DFT results

Within PET-OMat-S (machine-learned potential), a nanosheet of strontium lead tin oxide (Sr2PbSn3O6) (remark: doubtful: the cell and its end members may not have kept one structure) is found to have a mixing energy relative to isostructural PbSnO2 and SrSnO2 sheets of -18.85 meV/atom.